Relaxed structures from a DFT study of interstitial O near the interface of SiO2 on Si(111)

They can include metastable forms and reference structures, such as a clean host or a free molecule. Learned potentials proposed many of the starting structures, and made any amorphous part.

A periodic cell (H6O86Si182), relaxed in r2SCAN:
274
Lattice="11.5491 0 0 0 13.3358 0 -0.2515 0.7446 30.4363" pbc="T T T"
Si 9.528 3.617 0.62
Si 9.577 10.268 0.648
Si 7.571 0.185 0.652
Si 11.426 0.29 0.687
Si 0.016 6.9 0.731
Si 3.741 6.917 0.711
Si 1.837 10.277 0.701
Si 5.59 10.337 0.677
Si 3.756 0.392 0.776
Si 1.934 3.457 0.752
Si 5.66 3.597 0.814
Si 7.598 6.847 0.834
Si 7.578 9.168 1.319
Si 7.621 2.45 1.402
Si 1.83 12.52 1.428
Si 11.448 2.503 1.466
Si 1.881 5.722 1.486
Si 9.593 5.814 1.493
Si 3.737 9.144 1.488
Si 11.476 9.141 1.472
Si 5.64 12.519 1.516
Si 9.523 12.477 1.457
Si 5.643 5.814 1.575
Si 3.803 2.502 1.749
Si 7.606 9.165 3.728
Si 7.628 2.471 3.789
Si 11.462 2.497 3.834
Si 1.861 5.782 3.848
Si 9.573 5.814 3.844
Si 11.464 9.149 3.824
Si 3.761 9.153 3.839
Si 1.834 12.504 3.802
Si 9.534 12.488 3.814
Si 5.673 5.826 3.905
Si 5.671 12.502 3.863
Si 3.78 2.493 4.038
Si 9.54 1.372 4.61
Si 7.627 4.701 4.595
Si 11.477 4.704 4.649
Si 1.837 8.025 4.6
Si 5.701 8.067 4.612
Si 9.521 8.055 4.587
Si 3.742 11.382 4.624
Si 7.608 11.369 4.587
Si 11.462 11.381 4.595
Si 1.816 1.366 4.661
Si 5.726 1.37 4.678
Si 3.766 4.726 4.723
Si 1.828 1.369 7.017
Si 5.718 1.372 7.02
Si 9.545 1.378 6.971
Si 3.773 4.725 7.048
Si 7.631 4.715 6.956
Si 11.478 4.715 6.996
Si 1.845 8.043 6.955
Si 5.705 8.067 6.97
Si 9.536 8.056 6.959
Si 3.758 11.387 6.984
Si 7.624 11.374 6.951
Si 11.463 11.385 6.954
Si 1.826 10.265 7.743
Si 7.635 0.249 7.771
Si 3.77 0.271 7.787
Si 11.449 0.255 7.784
Si 1.842 3.599 7.79
Si 5.715 3.606 7.765
Si 9.544 3.603 7.751
Si 7.616 6.94 7.759
Si 11.468 6.948 7.75
Si 3.774 6.958 7.764
Si 5.695 10.287 7.757
Si 9.545 10.276 7.758
Si 7.633 0.256 10.123
Si 11.451 0.259 10.143
Si 1.851 3.609 10.136
Si 5.726 3.61 10.108
Si 9.55 3.614 10.1
Si 7.619 6.95 10.126
Si -0.064 6.955 10.11
Si 3.779 6.954 10.108
Si 1.825 10.266 10.097
Si 5.705 10.292 10.112
Si 9.555 10.286 10.124
Si 3.776 0.279 10.154
Si -0.089 2.494 10.886
Si 3.797 2.526 10.9
Si 7.642 2.48 10.885
Si 1.861 5.838 10.902
Si 5.685 5.824 10.902
Si 9.56 5.844 10.872
Si -0.09 9.163 10.94
Si 3.765 9.183 10.858
Si 7.63 9.184 10.901
Si 1.837 12.478 10.894
Si 5.707 12.501 10.934
Si 9.529 12.493 10.968
Si -0.077 2.5 13.227
Si 7.659 2.482 13.233
Si 3.816 2.554 13.25
Si 9.58 5.854 13.216
Si 3.766 9.191 13.191
Si 1.836 12.468 13.244
Si 1.879 5.846 13.262
Si 5.679 5.817 13.26
Si -0.098 9.161 13.317
Si 7.639 9.195 13.259
Si 5.713 12.509 13.301
Si 9.512 12.509 13.346
Si 1.885 1.391 13.877
Si 7.657 4.721 13.915
Si 5.69 8.072 13.914
Si 5.721 1.419 14.04
Si -0.052 4.723 13.995
Si 1.878 8.074 14.03
Si 3.776 11.383 14.033
Si 9.57 1.416 14.116
Si 9.506 8.038 14.106
Si -0.11 11.395 14.088
Si 3.758 4.746 14.179
Si 7.595 11.377 14.189
Si 1.926 1.367 16.169
Si 7.673 4.69 16.225
Si 5.681 8.081 16.221
Si -0.016 4.742 16.335
Si 5.726 1.425 16.389
Si 1.911 8.097 16.379
Si 3.762 11.373 16.385
Si 9.601 1.457 16.508
Si 9.47 7.974 16.493
Si 11.39 11.394 16.452
Si 3.749 4.75 16.626
Si 7.564 11.358 16.612
Si 5.784 3.664 17.138
Si 7.423 6.828 17.114
Si -0.016 6.977 17.061
Si 1.795 10.323 17.13
Si 3.805 13.607 17.06
Si 0.045 13.661 17.093
Si 1.781 3.476 17.187
Si 9.606 3.746 17.209
Si 7.632 13.668 17.199
Si 3.858 7.069 17.281
Si 5.581 10.171 17.279
Si 9.504 10.182 17.297
H 3.763 13.626 18.541
O 6.81 6.527 18.646
O 0.445 0.519 18.691
O 6.113 3.908 18.746
O 7.515 0.536 18.831
O 1.43 3.047 18.765
O 9.726 4.067 18.84
O 1.743 10.378 18.77
O 4.144 7.439 18.887
O 5.315 9.823 18.893
O 9.575 9.95 18.94
Si 0.132 6.918 19.369
Si 1.116 1.685 19.598
Si 6.491 5.235 19.605
O 10.107 6.585 19.78
Si 4.608 8.69 19.848
H 0.989 5.812 19.853
O 0.683 8.307 20.025
Si 9.455 5.118 20.051
O 8.012 11.66 20.123
Si 1.708 9.559 20.159
Si 8.05 13.268 20.216
O 2.485 1.132 20.257
O 7.889 5.053 20.383
Si 8.947 10.364 20.371
O 3.229 9.175 20.536
O 9.54 13.777 20.518
O 5.256 5.391 20.652
O 0.092 1.925 20.828
O 8.045 9.21 21.039
O 5.61 8.404 21.115
O 1.207 10.544 21.32
O 10.122 10.688 21.407
O 7.144 13.775 21.414
O 4.717 1.372 21.532
O 10.245 4.813 21.46
Si 10.708 0.811 21.552
Si 3.122 1.463 21.695
O 9.59 3.572 21.885
O 0.01 12.821 21.863
Si 6.785 9.069 22.045
Si -0.053 11.223 22.036
O 2.671 2.954 22.156
Si 5.183 5.468 22.27
Si 5.951 0.802 22.391
O 1.427 6.73 22.536
O 6.657 5.993 22.648
O 6.336 10.504 22.642
O 3.963 6.413 22.797
H 0.504 6.704 22.8
O 2.614 13.764 22.84
O 10.2 1.455 22.969
O 5.108 4.035 23.022
Si 10.4 3.048 23.218
O 5.483 12.848 23.21
O 0.378 3.481 23.267
O 7.234 8.28 23.41
O 6.489 1.876 23.457
Si 1.952 3.373 23.551
Si 2.556 6.299 23.614
O -0.031 10.836 23.591
Si 6.015 11.492 23.873
Si 7.105 6.769 23.973
Si 5.932 3.213 24.14
O 2.451 4.773 24.118
Si 2.248 0.665 24.408
O 9.757 3.675 24.546
O 8.491 6.144 24.585
O 2.282 2.256 24.672
O 0.74 13.531 24.688
O 7.205 3.951 24.776
O 4.809 10.977 24.813
O 7.3 11.764 24.84
O 2.282 10.848 24.948
H 9.84 13.01 24.922
O 5.871 6.546 25.023
O 2.357 7.133 24.997
Si 0.699 10.557 24.993
Si 8.611 4.616 25.17
O 0.553 8.998 25.32
O 3.316 13.211 25.33
O 4.938 2.895 25.371
Si 3.537 11.623 25.576
Si 11.096 13.019 25.661
Si 1.46 7.912 26.091
O 0.016 11.518 26.103
Si 7.523 11.965 26.436
Si 5.763 6.264 26.618
O 8.899 4.646 26.758
O 7.516 13.529 26.844
Si 5.075 3.272 26.936
O 8.922 11.268 26.873
O 10.942 13.976 26.943
O 5.824 4.709 27.045
O 0.344 7.101 26.969
O 7.048 7.067 27.136
O 4.38 6.81 27.214
O 2.469 8.573 27.179
O 6.352 11.237 27.25
O 3.745 11.423 27.172
O 3.633 3.359 27.632
O 5.911 2.122 27.689
O 10.891 3.172 27.789
O 10.628 9.359 27.793
O 1.548 1.812 27.89
O 8.484 2.352 27.946
Si 7.27 1.315 27.98
Si -0.05 1.685 28.027
Si 9.369 3.689 27.974
Si 3.763 8.063 28.006
Si 5.006 10.826 28.001
O 9.468 7.039 28.103
Si 10.909 7.771 28.077
O 4.883 9.219 28.059
Si 9.312 10.268 28.084
Si 7.972 7.623 28.301
O 8.075 9.236 28.294
Si 2.666 2.65 28.699
O 9.22 4.433 29.402
O 9.483 11.13 29.438
O 11.09 1.109 29.481
O 0.017 7.605 29.536
O 3.379 7.622 29.503
O 5.061 11.376 29.51
O 7.208 14.003 29.458
O 3.482 1.576 29.611
O 1.947 3.814 29.591
H 1.594 10.987 29.644
O 7.262 7.189 29.67
H 5.25 4.358 29.769

A periodic cell (H6O86Si182, net moment 2 μB), relaxed in r2SCAN:
274
Lattice="11.5491 0 0 0 13.3358 0 -0.2515 0.7446 30.4363" pbc="T T T"
Si 9.551 3.613 0.556
Si 7.633 0.161 0.682
Si 11.438 0.262 0.721
Si 1.945 3.416 0.738
Si 0.033 6.886 0.704
Si 3.745 6.924 0.718
Si 9.583 10.229 0.676
Si 1.851 10.264 0.723
Si 5.596 10.317 0.689
Si 3.776 0.359 0.806
Si 5.674 3.587 0.798
Si 7.624 6.843 0.829
Si 7.651 2.446 1.372
Si 7.585 9.153 1.352
Si 11.454 2.491 1.459
Si 1.896 5.696 1.465
Si 9.617 5.797 1.476
Si 3.749 9.138 1.526
Si 11.496 9.117 1.487
Si 9.557 12.438 1.51
Si 1.849 12.501 1.462
Si 5.679 12.503 1.517
Si 5.662 5.809 1.556
Si 3.827 2.489 1.744
Si 7.648 2.469 3.765
Si 11.471 2.489 3.825
Si 1.872 5.768 3.83
Si 9.589 5.802 3.828
Si 11.48 9.134 3.836
Si 7.615 9.154 3.75
Si 1.848 12.491 3.826
Si 5.686 5.821 3.89
Si 3.774 9.148 3.866
Si 5.693 12.492 3.864
Si 9.555 12.468 3.851
Si 3.794 2.487 4.032
Si 9.553 1.367 4.61
Si 7.644 4.696 4.584
Si 11.492 4.695 4.644
Si 1.853 8.008 4.609
Si 9.537 8.04 4.591
Si 5.714 8.055 4.629
Si 3.765 11.38 4.639
Si 7.622 11.358 4.609
Si 11.484 11.363 4.622
Si 1.83 1.363 4.66
Si 5.749 1.368 4.665
Si 3.782 4.722 4.715
Si 7.643 4.714 6.946
Si 1.838 1.369 7.013
Si 5.732 1.373 7.007
Si 9.553 1.378 6.968
Si 3.784 4.722 7.041
Si 11.49 4.71 6.989
Si 1.859 8.031 6.961
Si 9.548 8.046 6.962
Si 5.717 8.059 6.984
Si 3.775 11.385 6.993
Si 7.632 11.369 6.966
Si 11.479 11.376 6.972
Si 1.847 10.256 7.748
Si 3.786 0.275 7.784
Si 7.646 0.251 7.77
Si 11.46 0.257 7.783
Si 1.854 3.599 7.789
Si 5.731 3.606 7.759
Si 9.556 3.604 7.75
Si 7.631 6.933 7.768
Si 11.482 6.94 7.755
Si 3.788 6.951 7.777
Si 5.708 10.281 7.776
Si 9.557 10.269 7.763
Si 3.786 0.286 10.147
Si 7.637 0.263 10.117
Si 11.456 0.266 10.138
Si 1.857 3.611 10.133
Si 5.738 3.615 10.101
Si 9.557 3.619 10.098
Si -0.052 6.95 10.11
Si 3.791 6.949 10.121
Si 7.632 6.946 10.133
Si 1.842 10.263 10.096
Si 5.713 10.292 10.129
Si 9.561 10.285 10.123
Si -0.083 2.503 10.892
Si 3.81 2.536 10.892
Si 7.653 2.486 10.89
Si 1.873 5.835 10.916
Si 5.702 5.823 10.918
Si 9.576 5.846 10.886
Si -0.076 9.162 10.926
Si 3.777 9.179 10.876
Si 7.643 9.181 10.911
Si 1.846 12.482 10.878
Si 5.716 12.512 10.94
Si 9.534 12.499 10.957
Si -0.081 2.513 13.234
Si 7.664 2.493 13.236
Si 3.822 2.575 13.237
Si 9.598 5.859 13.23
Si 3.772 9.188 13.208
Si 1.834 12.476 13.219
Si 1.887 5.841 13.276
Si 5.696 5.818 13.276
Si -0.087 9.163 13.29
Si 7.65 9.193 13.265
Si 5.714 12.531 13.304
Si 9.504 12.519 13.327
Si 1.895 1.403 13.845
Si 7.684 4.728 13.945
Si 5.706 8.075 13.938
Si -0.04 4.729 14.039
Si 1.877 8.072 14.037
Si -0.115 11.399 14.05
Si 3.776 11.398 14.015
Si 9.572 1.42 14.128
Si 5.722 1.451 14.055
Si 9.538 8.051 14.111
Si 3.778 4.756 14.206
Si 7.598 11.381 14.179
Si 1.925 1.377 16.125
Si 5.706 8.077 16.243
Si 7.719 4.714 16.254
Si 5.708 1.505 16.404
Si -0.006 4.746 16.387
Si 1.883 8.088 16.38
Si 3.745 11.402 16.353
Si 11.363 11.395 16.396
Si 9.584 1.451 16.52
Si 9.525 8.002 16.492
Si 7.547 11.364 16.588
Si 3.765 4.772 16.655
Si 0.055 13.648 17.038
Si 3.804 13.639 17.05
Si 7.519 6.879 17.121
Si 1.775 10.335 17.076
Si 1.819 3.466 17.191
Si 5.833 3.761 17.222
Si -0.009 6.967 17.179
Si 7.588 13.675 17.171
Si 9.636 3.727 17.28
Si 3.854 7.107 17.287
Si 5.557 10.196 17.259
Si 9.498 10.207 17.314
H 3.729 13.658 18.529
O 0.507 13.774 18.614
O 1.515 2.965 18.745
O 7.082 6.654 18.687
O 1.648 10.405 18.697
O 7.351 0.492 18.787
O 6.21 4.111 18.777
O 9.777 3.948 18.909
O 4.085 7.542 18.865
O 5.224 9.912 18.855
O 9.547 9.992 18.953
Si 0.237 6.893 19.516
Si 1.131 1.605 19.558
Si 6.633 5.415 19.693
Si 4.512 8.795 19.842
H 1.338 5.966 19.866
O 10.357 6.308 20.06
O 0.587 8.394 20.064
Si 1.6 9.666 20.132
O 7.869 11.617 20.086
Si 7.959 13.227 20.148
O 2.413 0.981 20.297
Si 9.588 4.879 20.253
O 9.504 13.664 20.259
Si 8.866 10.374 20.381
O 8.011 5.05 20.466
O 3.122 9.292 20.498
O 5.449 5.915 20.631
O -0.006 1.905 20.652
O 8.008 9.183 21.038
O 5.496 8.603 21.103
O 4.873 3.89 21.225
O 1.074 10.762 21.178
Si 10.52 0.884 21.383
O 10.006 10.772 21.435
O 7.18 13.809 21.393
O 4.67 1.188 21.483
O 10.217 4.214 21.568
Si 3.095 1.371 21.708
Si 6.725 9.084 22.037
Si -0.161 11.344 22.025
O 11.321 12.957 21.995
O 2.61 2.862 22.109
Si 5.06 5.177 22.229
Si 5.969 0.851 22.362
O 9.763 1.78 22.499
O 1.433 7.125 22.56
O 3.876 6.282 22.684
O 6.435 10.532 22.708
O 6.563 5.641 22.774
Si 10.355 3.262 22.864
O 2.607 13.716 22.906
H 0.679 7.525 23
O 6.448 2.048 23.298
O 0.319 3.007 23.291
O 7.044 8.13 23.299
O 5.617 12.925 23.286
Si 1.88 3.309 23.487
Si 2.498 6.338 23.515
O 0.015 10.836 23.534
O 4.824 4.136 23.614
O 2.017 4.842 23.861
Si 6.92 6.65 23.943
Si 6.085 11.536 23.914
O 9.667 3.94 24.137
Si 5.89 3.175 24.302
Si 2.298 0.721 24.468
O 8.33 6.19 24.637
O 2.414 2.322 24.667
O 4.852 11.032 24.828
O 0.784 13.628 24.796
O 7.218 3.845 24.944
Si 0.742 10.561 24.941
O 2.315 10.894 24.927
O 7.359 11.768 24.901
H 9.888 13.068 24.867
O 2.402 7.053 25
Si 8.594 4.646 25.088
O 5.733 6.582 25.069
O 0.635 8.987 25.243
O 3.348 13.248 25.397
O 5.154 2.49 25.583
Si 3.567 11.655 25.584
Si 11.113 13.025 25.662
Si 1.512 7.89 26.047
O 0.012 11.499 26.039
Si 7.537 12.007 26.488
O 9.111 4.6 26.631
Si 5.705 6.196 26.633
O 0.372 7.123 26.942
O 8.949 11.347 26.941
O 7.471 13.576 26.87
Si 5.111 3.141 27.048
O 5.743 4.633 27.032
O 10.892 13.886 27.008
O 2.506 8.572 27.14
O 7.033 6.921 27.174
O 3.758 11.405 27.181
O 4.369 6.746 27.336
O 6.376 11.264 27.305
O 3.619 3.241 27.64
O 10.954 3.105 27.824
O 10.636 9.365 27.765
O 1.546 1.674 27.933
O 8.512 2.381 27.908
Si 9.446 3.683 27.909
O 5.94 2.154 28.027
Si 10.922 7.777 28.038
Si 3.772 8.066 28.009
O 4.919 9.2 28.036
Si 5.019 10.81 28.004
Si 7.321 1.33 28.052
Si -0.056 1.596 28.06
O 9.488 7.032 28.063
Si 9.308 10.252 28.069
Si 7.979 7.59 28.25
O 8.068 9.205 28.172
Si 2.655 2.552 28.708
O 9.273 4.446 29.341
O 11.072 1.047 29.524
O 0.015 7.616 29.514
O 3.339 7.72 29.523
O 9.465 11.039 29.474
O 5.043 11.332 29.53
O 7.41 13.943 29.499
O 3.478 1.502 29.644
O 1.94 3.73 29.592
O 7.316 7.226 29.668
H 1.618 10.98 29.667
H 5.244 4.365 29.758

A periodic cell (H6O86Si182), relaxed in r2SCAN:
274
Lattice="11.5491 0 0 0 13.3358 0 -0.2515 0.7446 30.4363" pbc="T T T"
Si 9.527 3.615 0.558
Si 7.618 0.182 0.655
Si 11.43 0.271 0.689
Si 1.936 3.438 0.743
Si 0.017 6.895 0.725
Si 3.742 6.918 0.729
Si 1.84 10.265 0.71
Si 5.593 10.329 0.675
Si 9.573 10.252 0.662
Si 3.768 0.374 0.786
Si 5.659 3.587 0.809
Si 7.599 6.847 0.833
Si 7.575 9.16 1.338
Si 7.633 2.449 1.384
Si 11.44 2.496 1.439
Si 1.838 12.507 1.434
Si 1.881 5.708 1.477
Si 9.594 5.8 1.469
Si 3.742 9.142 1.505
Si 11.478 9.129 1.48
Si 5.667 12.514 1.499
Si 9.541 12.457 1.486
Si 5.647 5.804 1.573
Si 3.806 2.49 1.747
Si 7.607 9.149 3.743
Si 7.637 2.46 3.777
Si 11.461 2.482 3.816
Si 1.862 5.763 3.842
Si 9.575 5.794 3.827
Si 11.468 9.132 3.833
Si 1.839 12.485 3.809
Si 9.545 12.467 3.836
Si 5.676 5.809 3.904
Si 3.766 9.14 3.853
Si 5.685 12.488 3.853
Si 3.784 2.477 4.037
Si 9.544 1.358 4.609
Si 7.633 4.686 4.592
Si 11.477 4.686 4.64
Si 1.84 8.004 4.606
Si 5.703 8.047 4.623
Si 9.524 8.031 4.587
Si 3.755 11.371 4.626
Si 7.613 11.351 4.599
Si 11.471 11.359 4.612
Si 1.816 1.351 4.654
Si 5.735 1.356 4.668
Si 3.768 4.709 4.72
Si 1.828 1.347 7.011
Si 5.725 1.352 7.012
Si 9.547 1.359 6.972
Si 3.775 4.702 7.047
Si 7.636 4.695 6.954
Si 11.478 4.692 6.99
Si 1.848 8.014 6.963
Si 5.707 8.04 6.981
Si 9.538 8.028 6.962
Si 3.767 11.365 6.987
Si 7.626 11.35 6.962
Si 11.469 11.358 6.969
Si 1.836 10.237 7.748
Si 7.638 0.229 7.772
Si 11.451 0.234 7.786
Si 3.776 0.252 7.78
Si 1.841 3.577 7.783
Si 5.721 3.585 7.762
Si 9.546 3.583 7.754
Si 3.777 6.93 7.776
Si 7.62 6.915 7.769
Si 11.468 6.919 7.761
Si 9.547 10.247 7.765
Si 5.699 10.258 7.767
Si 3.782 0.253 10.146
Si 1.849 3.58 10.129
Si 5.732 3.585 10.106
Si 9.551 3.59 10.105
Si -0.067 6.919 10.125
Si 3.781 6.919 10.123
Si 7.623 6.919 10.139
Si 1.835 10.232 10.101
Si 5.709 10.254 10.124
Si 9.554 10.251 10.133
Si 7.633 13.566 10.124
Si 11.452 13.568 10.144
Si -0.09 2.469 10.888
Si 3.799 2.503 10.884
Si 7.646 2.454 10.891
Si 1.861 5.8 10.914
Si 5.692 5.793 10.918
Si 9.555 5.812 10.903
Si -0.084 9.131 10.94
Si 3.77 9.144 10.876
Si 7.633 9.147 10.927
Si 1.843 12.449 10.881
Si 5.708 12.466 10.93
Si 9.528 12.463 10.963
Si -0.08 2.473 13.23
Si 3.816 2.529 13.23
Si 7.663 2.453 13.24
Si 3.773 9.14 13.214
Si 1.842 12.434 13.226
Si 1.877 5.796 13.276
Si 5.683 5.777 13.281
Si 9.57 5.816 13.257
Si -0.089 9.125 13.316
Si 7.644 9.149 13.293
Si 5.711 12.464 13.295
Si 9.507 12.473 13.337
Si 1.889 1.361 13.845
Si 5.712 1.381 14.003
Si -0.06 4.688 14.027
Si 7.647 4.678 13.975
Si 1.874 8.02 14.037
Si 5.695 8.024 13.961
Si 3.772 11.341 14.03
Si 9.573 1.375 14.116
Si 9.528 8.007 14.144
Si -0.108 11.366 14.059
Si 3.766 4.709 14.196
Si 7.595 11.339 14.195
Si 1.952 1.368 16.129
Si 5.695 1.347 16.337
Si 7.631 4.587 16.294
Si 5.653 8.037 16.274
Si -0.036 4.7 16.373
Si 1.923 8.027 16.384
Si 3.753 11.317 16.38
Si -0.106 11.425 16.412
Si 9.607 1.404 16.506
Si 9.733 8.085 16.528
Si 3.77 4.723 16.65
Si 7.569 11.314 16.619
Si 3.786 13.55 17.038
Si 1.783 10.254 17.098
Si 0.094 13.663 17.06
Si 1.807 3.463 17.161
Si 5.751 3.532 17.188
Si 0.071 6.901 17.181
Si 7.608 13.628 17.157
Si 9.597 3.668 17.256
Si 7.186 6.639 17.296
Si 3.834 7.045 17.318
Si 5.568 10.137 17.304
Si 9.585 10.275 17.316
O 8.595 7.413 17.527
H 3.754 13.604 18.518
O 0.551 0.463 18.649
O 1.503 3.014 18.738
O 1.642 10.263 18.728
O 7.404 0.531 18.777
O 6.072 3.658 18.816
O 6.524 6.284 18.759
O 9.72 3.865 18.899
O 4.034 7.453 18.929
O 5.22 9.83 18.91
O 9.609 10.036 18.964
Si 0.15 6.792 19.528
Si 1.182 1.65 19.555
Si 6.418 4.971 19.714
Si 4.493 8.715 19.874
H 1.17 5.806 19.955
O 10.219 6.25 20.03
O 0.573 8.263 20.131
O 7.917 11.667 20.08
Si 8.008 13.275 20.137
Si 9.474 4.806 20.21
Si 1.583 9.542 20.164
O 2.529 1.122 20.272
O 9.539 13.741 20.302
O 7.869 4.865 20.42
Si 8.879 10.397 20.363
O 3.114 9.203 20.57
O 0.092 1.914 20.714
O 5.194 5.103 20.771
O 7.964 9.222 20.986
O 5.507 8.446 21.132
O 1.05 10.639 21.212
Si 10.609 0.881 21.411
O 7.202 13.835 21.384
O 4.764 1.432 21.543
O 9.979 10.754 21.477
O 10.073 4.172 21.555
Si 3.165 1.5 21.699
O -0.16 12.91 21.942
Si 6.71 9.119 22.012
Si -0.163 11.297 22.028
O 2.703 2.997 22.132
Si 6.023 0.878 22.376
Si 5.109 5.395 22.36
O 9.93 1.753 22.603
O 1.355 6.916 22.608
O 6.321 10.578 22.602
O 6.574 5.994 22.67
O 3.886 6.386 22.776
O 2.65 13.804 22.847
Si 10.38 3.301 22.867
H 0.606 7.385 22.983
O 0.379 3.307 23.23
O 5.56 12.947 23.233
O 5.019 4.056 23.262
O 6.595 1.982 23.393
O 7.123 8.327 23.382
Si 1.941 3.383 23.519
Si 2.491 6.359 23.621
O -0.018 10.846 23.559
Si 6.035 11.55 23.857
Si 7.004 6.829 23.972
O 2.29 4.832 24.07
Si 5.978 3.197 24.233
O 9.675 3.948 24.154
Si 2.278 0.723 24.412
O 8.404 6.272 24.595
O 2.366 2.316 24.661
O 0.757 13.621 24.682
O 4.814 11.042 24.78
O 7.32 11.769 24.837
O 7.208 4.01 24.856
O 2.289 10.885 24.929
H 9.864 13.088 24.851
O 5.785 6.6 25.037
O 2.373 7.161 25.032
Si 0.707 10.592 24.967
Si 8.629 4.723 25.076
O 0.57 9.03 25.304
O 3.316 13.248 25.348
O 5.078 2.695 25.471
Si 3.543 11.659 25.567
Si 11.104 13.074 25.623
Si 1.46 7.948 26.106
O 0.01 11.565 26.054
Si 7.517 11.993 26.433
O 9.088 4.659 26.626
Si 5.717 6.257 26.625
O 7.466 13.561 26.827
O 8.923 11.323 26.89
O 10.916 13.984 26.934
Si 5.094 3.22 27
O 5.768 4.695 27.028
O 0.331 7.134 26.961
O 7.032 7.011 27.144
O 2.459 8.605 27.202
O 6.351 11.25 27.239
O 3.75 11.428 27.159
O 4.351 6.804 27.257
O 3.619 3.303 27.618
O 8.495 2.4 27.799
O 10.935 3.161 27.818
O 10.611 9.38 27.779
O 1.549 1.747 27.911
O 5.926 2.155 27.875
Si 9.417 3.709 27.897
Si 7.311 1.343 27.987
Si -0.052 1.655 28.039
Si 3.753 8.081 28.023
O 4.889 9.222 28.041
Si 5.008 10.83 27.991
O 9.456 7.054 28.098
Si 10.892 7.794 28.072
Si 9.29 10.281 28.073
O 8.049 9.241 28.223
Si 7.954 7.628 28.281
Si 2.663 2.607 28.703
O 9.203 4.434 29.334
O 11.068 1.066 29.482
O 0.006 7.626 29.528
O 3.369 7.663 29.523
O 9.452 11.104 29.452
O 5.064 11.366 29.506
O 7.38 14.012 29.455
O 3.487 1.545 29.62
O 1.952 3.782 29.585
O 7.252 7.226 29.664
H 1.602 10.969 29.654
H 5.239 4.359 29.765
